crystal; symmetry; case; theory; remark; result
TiMn2Al; Fm-3m; neutral Mn-on-Ti antisite, 32-atom cell; N12; -; "D(E) averaged from about 0.4 eV below to about 0.4 eV above E_F 0.916 states/eV per atom; near-E_F spin polarization -59.23 %; net spin magnetisation per cell 24.83 μB; largest local magnetic moment (spin contribution) 1.789 μB"
trigonal TiV3C2P2; #156; neutral N_i, 32-atom supercell; LDA; -; D(E) averaged from about 0.4 eV below to about 0.4 eV above E_F 0.450 states/eV per atom
trigonal Sr2Cu3Al6; #157; neutral Al_Cu, 33-atom supercell; GGA-PBEsol; -; D(E) averaged from about 0.4 eV below to about 0.4 eV above E_F 0.444 states/eV per atom
triclinic HfTi2N3; #2; neutral v_Ti (site 2 of 2), 24-atom supercell; HISS; -; D(E) averaged from about 0.4 eV below to about 0.4 eV above E_F 0.253 states/eV per atom
trigonal LaScNi2Sn2; #164; As_Sn, As doping level: 12.5%; HSE; -; D(E) averaged from about 0.4 eV below to about 0.4 eV above E_F 0.347 states/eV per atom
Au3In4; I-43d; neutral Au-on-In antisite, 28-atom cell; vdW-DF-C09; doubtful; D(E) averaged from about 0.4 eV below to about 0.4 eV above E_F 0.295 states/eV per atom
tetragonal V5Se4; #87; Pt_V (12-fold site), 1/15 substitution; HSE; doubtful: a missing or small moment may come from starting with too little spin, or none; D(E) averaged from about 0.4 eV below to about 0.4 eV above E_F 0.439 states/eV per atom
tetragonal Hf3Si2; #127; Bi_Si, 1/12 substitution; GGA-PBEsol; -; D(E) averaged from about 0.4 eV below to about 0.4 eV above E_F 0.634 states/eV per atom
tetragonal TiIrRhIn; #119; -; r2SCAN+SOC; -; D(E) averaged from about 0.4 eV below to about 0.4 eV above E_F 0.321 states/eV per atom
orthorhombic Mg2HfZrNi4; #65; -; r²SCAN; -; "D(E) averaged from about 0.4 eV below to about 0.4 eV above E_F 0.701 states/eV per atom; formation energy referenced to the P4/mmm phases of MgZrNi2 and MgHfNi2 1.068 meV atom⁻¹"
tetragonal Ti3NbMoAl3; #99; Ge_Al (next to 4 Al, 4 Nb and 4 Ti), 1/12 substitution; HSE; -; D(E) averaged from about 0.4 eV below to about 0.4 eV above E_F 0.546 states/eV per atom
trigonal Y3PdAg2; #164; Li_Pd, 1/6 substitution; GGA-PBEsol; -; D(E) averaged from about 0.4 eV below to about 0.4 eV above E_F 0.733 states/eV per atom
Fe6CoGe; P4/mmm; -; GGA-PBEsol; -; "D(E) averaged from about 0.4 eV below to about 0.4 eV above E_F 0.862 states/eV per atom; near-E_F spin polarization -18.81 %; largest local magnetic moment (spin contribution) 2.409 μB"
tetragonal TiNbMo6; #123; neutral Mo_Nb, 32-atom supercell; HISS; -; D(E) averaged from about 0.4 eV below to about 0.4 eV above E_F 0.484 states/eV per atom
Ba8Bi5Te; I-4; neutral C interstitial, 28-atom cell; GGA-PBEsol; doubtful: the average over energy may be far from the value at the Fermi level itself, and can even change the other way; D(E) averaged from about 0.4 eV below to about 0.4 eV above E_F 0.429 states/eV per atom
tetragonal Ta4Pt5Zn; #123; Pd_Pt (site 1 of 3), Pd doping level: 20%; GGA-PBEsol; -; D(E) averaged from about 0.4 eV below to about 0.4 eV above E_F 0.534 states/eV per atom